First-principles data

DFT-PBE predicts that CuSnZn2O4 [#12] ((001) biaxial strain, ε = -1.5%) has a lattice constant a of 11.57 Å, a lattice constant b of 3.250 Å, a lattice constant c of 6.296 Å, a density of 5.996 g/cm³, a mean distance to the nearest neighbour of 1.956 Å and a shortest distance from Sn to its first shell of neighbours of 2.123 Å.
DFT-PBEsol gives Sr2CeWS6 [#123] (at 8 GPa) a lattice constant a of 4.804 Å, a lattice constant c of 9.671 Å, a density of 5.145 g/cm³, a mean distance to the nearest neighbour of 2.576 Å, a shortest distance from W to its first shell of neighbours of 2.318 Å and a longest distance from W to its first shell of neighbours of 2.402 Å.